DFT results

According to r²SCAN, LaMg₂AuGa (101) (I4mm, tetragonal) (Mg-terminated, with Au beneath and, on the other side, La-terminated, with Mg beneath) has a mean surface energy of 1.09 J/m² and a mean tensile surface stress averaged over directions of -0.4 N/m.
According to r²SCAN, Mn (111) (P4₁32, cubic) (Mn-terminated, with 3 Mn beneath and, on the other side, terminated by 3 Mn, with 3 Mn and 3 Mn beneath) has a mean surface energy of 1.90 J/m² and a mean tensile surface stress averaged over directions of 0.9 N/m.
According to r²SCAN, a (001)-oriented surface of Na₂NbO₂(AsO₄) (C2/c, monoclinic) (terminated by a half layer of Na, with O beneath) has a mean surface energy of 0.69 J/m², a filled surface states above valence top of 0.28 eV and a mean tensile surface stress averaged over directions of 0.6 N/m.
According to r²SCAN, CoIrZn₆ (010) (Pmm2, orthorhombic) (CoZn-terminated, with 2 Zn beneath and, on the other side, terminated by 2 Zn, with IrZn beneath) has a mean surface energy of 1.43 J/m² and a mean tensile surface stress averaged over directions of 1.5 N/m.
At the r²SCAN level, the (11-20) surface of Eu2Co12P7 (P-6) (ending in CoP over P and, on the other side, ending in Co over Eu2P) shows a mean surface energy of 1.90 J/m² and a mean tensile surface stress averaged over directions of 1.2 N/m.
At the r²SCAN level, Sc₂Ti₂SbAs (001) (I4mm, tetragonal) (Sc-terminated, with Sb beneath and, on the other side, Sc-terminated, with As beneath) shows a mean surface energy of 1.06 J/m² and a mean tensile surface stress averaged over directions of -0.6 N/m.
At the r²SCAN level, Cu₂GeSe₃ (010) (Cc, monoclinic) (Cu₂Se₂-terminated, with CuGeSe₂ beneath and, on the other side, CuGeSe₂-terminated, with CuGeSe₂ beneath) shows a mean surface energy of 0.43 J/m² and a mean tensile surface stress averaged over directions of 0.8 N/m.
According to r²SCAN, Y₂Ni₃RhGa₄ (001) (P4̄m2, tetragonal) (Y-terminated, with Ni beneath and, on the other side, Ga-terminated, with NiRh beneath) has a mean surface energy of 1.66 J/m² and a mean tensile surface stress averaged over directions of 1.6 N/m.